Task: estimate the r2SCAN, intrinsic part, bands filled at 300 K result for orthorhombic B1 Hf2 N1 in No. 63.
Answer: spin Hall conductivity in r2SCAN with the spin along its own flow 162 ħ/e S/cm and spin Hall conductivity in r2SCAN -319 ħ/e S/cm

Task: estimate the r2SCAN, intrinsic part, bands filled at 300 K result for monoclinic As1 Se3 Te1 in No. 11.
Answer: spin Hall conductivity in r2SCAN with the spin along its own flow 110 ħ/e S/cm and spin Hall conductivity in r2SCAN 21 ħ/e S/cm

Q: What does r2SCAN, intrinsic part, bands filled at 300 K give for hexagonal N1 Re2 in No. 194?
A: The spin Hall conductivity in r2SCAN with the spin along its own flow is 158 ħ/e S/cm and the spin Hall conductivity in r2SCAN is -94 ħ/e S/cm.

Task: estimate the r2SCAN, intrinsic part, bands filled at 300 K result for Re2Tc in R-3m.
Answer: spin Hall conductivity in r2SCAN with the spin along its own flow 198 ħ/e S/cm and spin Hall conductivity in r2SCAN -316 ħ/e S/cm